Calculated properties

Crystal & Space group & System & Functional & Result \\
\hline
Ta$_2$W$_3$TiC$_6$ & P4mm & vanadium replacing Ta (site 2 of 2), substitution level 1/8 & r2SCAN meta-GGA & lattice constant a 3.096 Å; lattice constant c 13.14 Å; mean dopant–neighbour distance over the 6 closest atoms 2.157 Å; per-atom volume change ΔV/V$_0$ -0.741 % \\
Cd$_6$HgSe$_7$ & R3m & $\mathrm{Hg_{Cd}}^{0}$ (site 3 of 6), supercell size: 42 atoms & HSE06 hybrid DFT & calculated maximum gap around the Fermi energy 1.002 eV; calculated highest occupied to lowest unoccupied eigenvalue gap 1.002 eV \\
U2W & I4/mmm & neutral U vacancy, 27-atom cell & DFT (PBEsol) & density of states within about 0.4 eV of the Fermi energy 2.039 states/eV per atom \\
UIrSn & P$\bar{6}$2m & - & HSE06 hybrid DFT & density of states within about 0.4 eV of the Fermi energy 0.256 states/eV per atom; spin polarization near E$_F$ 30.66 %; maximum local spin moment 1.970 μ_B \\